Simulation summary

| Crystal | Space group | Case | Theory | Remark | CBM effective mass [m0] |
|---|---|---|---|---|---|
| C₁₀GeSi₈Sn | Pm | - | PBEsol | doubtful | 0.37 |
| AlAsIn₄P₄ | Cm | - | PBEsol | - | 0.06 |
| FTl-I | P4/nmm | - | PBE | - | 0.35 |
| Na₂O₃Te | P3̄ | - | PBE | - | 1.10 |
| GaS | P63mc | sheet, 2 layers | RPBE+D3 | - | 0.55 |
| Hf₃S₄Se₂ | C2/m | isolated sheet, 2L | rev-vdW-DF2 | doubtful | 0.42 |
| ellisite (Tl3AsS3) | R3m | - | PBE | - | 0.48 |
| BiSbTe3 | P2/m | sheet, 2 layers | r2SCAN+D4 | - | 0.10 |
| InGaS2 | R3m | - | PBE+D3(BJ) | - | 0.16 |
| Ga₂STe | - | isolated sheet | GLLB-SC | - | 0.23 |
| BrClH₄MnO₂ | Cm | - | TPSS | doubtful | 2.55 |
| MoSeTe | P6₃mc | - | r2SCAN | - | 0.56 |